[B3LYP-D4/C-PCM] third transition state in the aqueous cleavage of the Si-N bond of Si(NH2)(OH)2-N(SiH3)2 (a cluster model of silicon nitride) by HF with H3O⁺, 3 further explicit waters, etchant at 1 mol/L, its parts already together, associative path; at this point: Si-N breaks: Si(central)–N(leaving) bond length = 2.454 Å, magnitude of the imaginary wavenumber = 164 cm-1
[B3LYP-D4/C-PCM] fourth intermediate in the aqueous cleavage of the Si-N bond of Si(NH2)2F-NHSiH3 (a cluster model of silicon nitride) by HF2⁻, 3 further explicit waters, etchant at 1 mol/L, associative path; at this point: adduct: Si(central)–N(leaving) bond length = 2.048 Å